First-principles data

DFT (r2SCAN) run on (10-11) Mg4Au2Sn surface (R-3m), 11.9-Å-thick slab finished: mean NN distance = 2.708 Å, geometric slab thickness excluding atomic radii = 10.59 Å, minimum atomic pair distance r_min = 2.596 Å